{"formula": "Sc2MgFeRh2", "sg": "P-3m1", "xc": "GGA-PBEsol", "total magnetic moment per atom [μ_B/atom]": 0.18}
{"formula": "Cu3AsP", "sg": "I4mm", "xc": "r²SCAN+rVV10", "total magnetic moment per atom [μ_B/atom]": 0.00}
{"formula": "Ta2MoO7", "sg": "Pnna", "xc": "r²SCAN+U+rVV10", "remark": "the magnetic order is undecided", "total magnetic moment per atom [μ_B/atom]": 0.20}
{"formula": "Cu3SrSbO5", "sg": "C2/c", "xc": "r2SCAN meta-GGA", "total magnetic moment per atom [μ_B/atom]": 0.00}
{"formula": "CdSn2", "sg": "R-3m", "xc": "r²SCAN+rVV10", "total magnetic moment per atom [μ_B/atom]": 0.00}
{"formula": "Al2Sr2SiO7", "sg": "P21", "xc": "r2SCAN meta-GGA", "total magnetic moment per atom [μ_B/atom]": 0.00}
{"formula": "MoCrRh6", "sg": "P-6m2", "xc": "r2SCAN meta-GGA", "total magnetic moment per atom [μ_B/atom]": 0.00}
{"formula": "WMnSiS6", "sg": "Pm", "xc": "r²SCAN+rVV10", "remark": "the magnetic order is undecided", "total magnetic moment per atom [μ_B/atom]": 0.00}
{"formula": "Ga6B", "sg": "C2/m", "xc": "r2SCAN meta-GGA", "total magnetic moment per atom [μ_B/atom]": 0.00}
{"formula": "VAu2Sb", "sg": "P-1", "xc": "r²SCAN+rVV10", "total magnetic moment per atom [μ_B/atom]": 0.00}
{"formula": "Cs2(H3PO4)(SeO4)", "sg": "P21/c", "xc": "r2SCAN meta-GGA", "total magnetic moment per atom [μ_B/atom]": 0.00}
{"formula": "In2CdPt", "sg": "Cmcm", "xc": "r2SCAN meta-GGA", "total magnetic moment per atom [μ_B/atom]": 0.00}
{"formula": "TaTi2N2", "sg": "P4/nmm", "xc": "r2SCAN meta-GGA", "total magnetic moment per atom [μ_B/atom]": 0.00}
{"formula": "Cd2NiO4H2", "sg": "R-3m", "xc": "HSE06 hybrid DFT", "total magnetic moment per atom [μ_B/atom]": 0.00}
{"formula": "Bi2IrSe5", "sg": "C2/m", "xc": "r²SCAN+rVV10", "total magnetic moment per atom [μ_B/atom]": 0.00}
{"formula": "VPO5", "sg": "P21/m", "xc": "r2SCAN meta-GGA", "total magnetic moment per atom [μ_B/atom]": 0.00}